Formula, Space group, Case, Theory, Remark, Result, measured
tetragonal GaInAg2Te4 (100), "I-42m, no. 121", film thickness 6.3 Å, r2SCAN meta-GGA, -, EA 3.88 eV, -
monoclinic NaSO2Br, "P2_1/m, no. 11", -, GGA-PBEsol, -, shortest interatomic contact 1.476 angstrom, -
Nb4FeP, P4/mcc, "Ta substituting for Nb, 1 in 16", GGA-PBEsol, -, DOS within ~0.4 eV of EF 0.968 states/eV per atom, -
hexagonal RhLa6Te2, "P-62m, no. 189", "bromine substituting for tellurium (Br_Te), x_Br = 25%", mBEEF, -, DOS within ~0.4 eV of EF 1.003 states/eV per atom, -
TiRh2Si, I4/mmm, "(100) surface, 5.9 Å film", HSE12s+SOC, doubtful: it includes the strain energy of another functional's geometry, E_surf 2.51 J m⁻², -
trigonal BiSb3Si6S18, "P3, no. 143", -, DFT-LDA, doubtful: it includes the strain energy of another functional's geometry, enthalpy of mixing ΔH_mix from the P63/m end members Bi2Si3S9 and Sb2Si3S9 0.452 meV/atom, -
orthorhombic Ni5Pd2Co (001), "Immm, no. 71", film thickness 7.5 Å, PBEsol+DMFT, -, highest long-lived on-site d-electron moment in the paramagnetic (PM) phase 1.316 μ_B; max. d-shell μ_inst 1.781 μ_B; effective mass enhancement 2.971, -
orpiment (As2S3), "P2_1/c, no. 14", "cadmium substituting for arsenic (Cd_As) (site 2 of 2), site fraction 1/16", DD-PBE0, -, computed largest Eg near the Fermi energy 1.223 eV; computed HOMO-LUMO gap 0.972 eV; total magnetization of the cell 1 μ_B; max. atomic spin moment ms 0.279 μ_B, "undoped As2S3 (monoclinic, P21/c): band gap = 2.5 eV"
trigonal B6P2AsSb3, "P3m1, no. 156", "neutral antimony vacancy (V_Sb) (site 2 of 3), supercell of 48 atoms", r2SCAN meta-GGA, -, total magnetization of the cell 1 μ_B; max. atomic spin moment ms 0.380 μ_B, -
Y3MnAl3Ge2, P-62m, -, GGA-PBEsol, not the ground state, DOS within ~0.4 eV of EF 0.512 states/eV per atom; spin polarization near the Fermi level -47.13 %; max. atomic spin moment ms 1.974 μ_B, -
orthorhombic Pd3Te2 (110), "Cmcm, no. 63", film thickness 11.1 Å, DFT-LDA, -, electron work function 4.89 eV, -
RuNi2Cu, R3m, "(11-20) surface, 7.7 Å film", GAM, doubtful: it includes the strain energy of another functional's geometry, E_surf 2.16 J m⁻², -
hexagonal Al3CuAu2Hf3 (10-10), "P-62m, no. 189", film thickness 11.6 Å, DFT-LDA, doubtful: it includes the strain energy of another functional's geometry, E_surf 2.34 J m⁻², -
trigonal NbHf4TiC6, "P3m1, no. 156", "oxygen substituting for carbon (O_C) (site 1 of 6), site fraction 1/24", r2SCAN meta-GGA, doubtful, substitutional energy -4.21 eV, -
monoclinic TiSrF5, "C2/c, no. 15", "neutral titanium vacancy (V_Ti), supercell of 28 atoms", r2SCAN meta-GGA, -, mean radial shift ⟨Δr⟩ of the defect's first neighbours (negative if inward) 0.389 angstrom; maximum displacement of a host atom from its unrelaxed position 1.810 angstrom, -
tetragonal SnInZr2, "P4/mmm, no. 123", "thallium substituting for indium (Tl_In), site fraction 1/8", r2SCAN meta-GGA, -, substitutional energy 0.56 eV, -
tetragonal Al8Ag4CaSi, "P4mm, no. 99", "neutral silicon on the silver site (Si_Ag) (site 2 of 4), 28-atom supercell, elemental reference states", HSE06 hybrid DFT, doubtful: it includes the strain energy of another functional's geometry, energy of formation 0.15 eV, -
ThOPo, P4/nmm, "sheet, 2 layers", r²SCAN+rVV10, -, EA 4.32 eV, -
orthorhombic CrMo3W4C8, "Amm2, no. 38", "neutral molybdenum vacancy (V_Mo) (site 2 of 3), supercell of 32 atoms", GGA-PBEsol, -, DOS within ~0.4 eV of EF 0.292 states/eV per atom, -
hexagonal AlMg3B8, "P6/mmm, no. 191", "neutral aluminum on the magnesium site (Al_Mg) (site 1 of 2), supercell of 48 atoms", GGA-PBEsol, -, DOS within ~0.4 eV of EF 0.173 states/eV per atom, -
tetragonal Pd4LaSe2, "P4_2/mnm, no. 136", "tellurium substituting for selenium (Te_Se), site fraction 1/8", r2SCAN meta-GGA, -, DOS within ~0.4 eV of EF 0.459 states/eV per atom, -
tetragonal Hf4MgN5 (100), "I4/m, no. 87", film thickness 10.6 Å, HSE12s, doubtful: it includes the strain energy of another functional's geometry, E_surf 2.32 J m⁻², -
orthorhombic Pd6Ti2HfZr3, "Cmmm, no. 65", -, optB88-vdW, -, atomic volume 17.7 Å³/atom, -
cubic CmAs (001), "Fm-3m, no. 225", film thickness 14.5 Å, optB86b-vdW+SOC, -, magnetic moment 3.29 μB per atom, -
tetragonal VHf6CN6, "I4/mmm, no. 139", "tungsten substituting for hafnium (W_Hf) (site 3 of 3), x_W = 16.7%", HSE06 hybrid DFT, -, DOS within ~0.4 eV of EF 0.295 states/eV per atom, -
rhombohedral Y8Si3Te3Se, "R-3m, no. 166", -, HSE06 hybrid DFT, -, DOS within ~0.4 eV of EF 0.310 states/eV per atom, -
hexagonal V4C2PS, "P-6m2, no. 187", "nitrogen substituting for carbon (N_C), site fraction 1/8", GGA-PBEsol, -, substitutional energy -0.98 eV, -
orthorhombic GaInS3, "Cmc2_1, no. 36", -, HLE17, -, hole effective mass (harmonic mean over directions) 1.026 m_e, -
tetragonal V2Sc2Ge2N, "I4/mmm, no. 139", "neutral vanadium on the germanium site, supercell of 35 atoms", r2SCAN meta-GGA, doubtful, DOS within ~0.4 eV of EF 0.594 states/eV per atom; spin polarization near the Fermi level -4.11 %; total magnetization of the cell 3.811 μ_B; max. atomic spin moment ms 2.448 μ_B, -
MgRuCoGe, F-43m, -, SevenNet-l3i5 (machine-learned potential), -, bulk modulus K 182 GPa, -
trigonal MoW4Nb, "P3m1, no. 156", -, HSE06 hybrid DFT, doubtful: it includes the strain energy of another functional's geometry, formation energy from the elements -0.05 eV atom⁻¹, -
monoclinic Cu3SrGe2, "C2/m, no. 12", -, PET-OMAD-S (machine-learned potential), -, formation energy from the elements -0.30 eV atom⁻¹, -